First-principles data

* Mg$_2$ZnBN$_3$ in I4/mmm, no. 139: DFT (PBEsol) bulk modulus 129 GPa
* SnCd$_3$STe$_3$ in P3m1, no. 156: PET-OMat-S (machine-learned potential) bulk modulus 30 GPa